First-principles data

r2SCAN meta-GGA run on GaIr2Ba3 (space group P2_1/c, #14) finished: plasma energy = 1.73 eV, RMS Fermi velocity = 2.75 ×10⁵ m/s, product of resistivity and mean free path = 52.0 ×10⁻¹⁶ Ω m², smallest principal plasma frequency = 0.93 eV, plasma frequency along the direction where it is highest = 2.55 eV, product of resistivity and electron mean free path along the most favourable axis = 26.6 ×10⁻¹⁶ Ω m²
r2SCAN meta-GGA run on InNb3B2 (space group P6_3/mmc, #194) finished: plasma energy = 2.64 eV, RMS Fermi velocity = 3.24 ×10⁵ m/s, product of resistivity and mean free path = 27.4 ×10⁻¹⁶ Ω m², smallest principal plasma frequency = 2.23 eV, plasma frequency along the direction where it is highest = 2.82 eV, product of resistivity and electron mean free path along the most favourable axis = 23.9 ×10⁻¹⁶ Ω m²